{"formula": "freestanding (111)-oriented ZrO2 thin film 5 cation layers thick, cut from the ferroelectric orthorhombic Pca2_1 phase", "case": "c as the polar axis, 2 O removed from each side per 46 Å² cell, 2 F added for every O removed", "xc": "PBEsol on r²SCAN+rVV10 geometries", "remark": "not checked against measurements", "energy of the crystal that it was cut from relative to the bulk monoclinic (P21/c) phase [meV per cation]": 52.3}